Computed values

CsSbS2 (P2_1/c) | vdW-DF3-opt2 | calculated minimum direct band gap 1.95 eV